## YRb<sub>3</sub>F<sub>6</sub> [Fm-3m]
r2SCAN + SOC results
energy separation of the spin-split valence bands: 0.00 meV
valence-band spin-splitting strength α<sub>v</sub>: 0.00 eV Å
spin splitting of the conduction band: 0.00 meV
k-linear conduction-band spin-splitting coefficient: 0.00 eV Å

## RbSbSO<sub>4</sub>F<sub>2</sub> [Pna2<sub>1</sub>]
r2SCAN + SOC results
energy separation of the spin-split valence bands: 0.00 meV
spin splitting of the conduction band: 120 meV